We ran DFT-HSE06 on Pb$_2$FeO$_2$F$_2$ (I4/mmm, tetragonal) and found that its magnetization M is 0.6 μB/atom.
We ran DFT (LDA) on cubic Ni₃AgN (Pm3̄m) (+1.5% (001) biaxial strain) and found that its magnetization M is 0.0 μB/atom.
We ran DFT (LDA) on Pb2NiF6 (P-3) and found that its magnetization M is 0.2 μB/atom.
When EuInAlGe$_2$ (europium indium aluminum germanide) (P3m1, trigonal) is calculated with rVV10+U+SOC, the magnetization M is 1.4 μB/atom.
We ran DFT-PBEsol on ordered Zr$_{0.5}$Ti$_{0.5}$Zn$_2$ (F$\bar{4}$3m, cubic) (+2.25% biaxial strain parallel to (001), zero out-of-plane strain) and found that its magnetization M is 0.3 μB/atom.
We ran r2SCAN+SOC on the Hf-Mn-Au compound HfMnAu$_4$ (P4/mmm, tetragonal) (under 16 GPa) and found that its magnetization M is 0.7 μB/atom.
When the Hf-Ti-Cu compound HfTi$_2$Cu$_3$ (P$\bar{3}$m1, trigonal) (constrained to the HfTi$_2$Zn$_3$ lattice) is calculated with MS-B86bl, the magnetization M is 0.5 μB/atom.
When ordered Co$_2$Ge$_{0.5}$Si$_{0.5}$ (P4/mmm, tetragonal) is calculated with PBEsol+SOC, the magnetization M is 0.2 μB/atom.